Computed values

Task: estimate the r2SCAN result for Be₃TiZr₂Si₃ (P6̄2m, no. 189).
Answer: cell volume per atom 14.0 Å^3/atom

Q: What does r2SCAN+rVV10 give for CdOI₂ (P2₁/c, no. 14)?
A: The cell volume per atom is 28.3 Å^3/atom.

Task: estimate the r2SCAN result for FeSi3 (P2/m).
Answer: cell volume per atom 13.3 Å^3/atom

Q: What does HSE06 give for VFeO₃ (R3̄, no. 148)?
A: The cell volume per atom is 10.1 Å^3/atom.

Q: What does r2SCAN give for Ir2SiO6 (Pnma)?
A: The cell volume per atom is 11.0 Å^3/atom.

Task: estimate the r2SCAN result for Fe3Ni24Si5 (Pm-3m).
Answer: cell volume per atom 10.6 Å^3/atom

Task: estimate the r2SCAN result for Sc₂Ba₃P₄ (I4₁/acd, no. 142).
Answer: cell volume per atom 30.9 Å^3/atom

Q: What does r2SCAN+rVV10 give for Rb3SmSb2 (Ibam) (no spin)?
A: The cell volume per atom is 46.6 Å^3/atom.

Q: What does r2SCAN+rVV10 give for Sc2SbTe3 (P21/m)?
A: The cell volume per atom is 30.1 Å^3/atom.

Q: What does r2SCAN give for IrFeV₂ (Pmmm, no. 47)?
A: The cell volume per atom is 13.3 Å^3/atom.

Task: estimate the r2SCAN+rVV10 result for SiSe₃ (P2₁/c, no. 14).
Answer: cell volume per atom 29.2 Å^3/atom

Q: What does r2SCAN give for Al₄O₃ (P2₁/m, no. 11) (spin-paired calculation)?
A: The cell volume per atom is 13.0 Å^3/atom.